Compound, Case, Functional, Remark, Result
dissociation of adsorbed AlCl3 into adsorbed AlCl2 and Cl on CO-precovered Al/Co-terminated CoAl(110) (6.6 CO/nm²), 0.91 nm² of surface per periodic cell, rev-vdW-DF2, "the saddle has no imaginary mode on a rigid slab; the layer rearranges into a higher form than its reference, and a lower one may exist", "Al–Cl distance in the transition state, breaking bond 4.19 Å; net Bader charge on the adsorbate in the activated complex -0.27 e; ZPE correction to the forward barrier -0.01 eV"
AlCl3* → AlCl2* + Cl* on F-precovered Al/Rh-terminated RhAl(110) (11.9 F/nm²), 1.01 nm² of surface per periodic cell, rev-vdW-DF2, the surface itself rearranges; counts from the reactant's rearranged layer; may include a further rebuilding of the surface, "Al–Cl distance in the transition state, breaking bond 2.78 Å; magnitude of the TS imaginary frequency with the slab atoms held fixed 42 cm^-1; net Bader charge on the adsorbate in the activated complex 0.32 e; ZPE correction to the forward barrier -0.01 eV"
the reaction Al(CH3)2Cl* → Al(CH3)2* + Cl* on Al/Ir-terminated IrAl(110) precovered with 7.8 CH3 per nm², 1.02 nm² cell, rev-vdW-DF2, "the surface itself rearranges; the layer rearranges into a higher form than its reference, and a lower one may exist", "Al–Cl distance in the transition state, breaking bond 2.74 Å; magnitude of the TS imaginary frequency with the slab atoms held fixed 76 cm^-1; net Bader charge on the adsorbate in the activated complex -0.06 e; ZPE correction to the forward barrier 0.02 eV"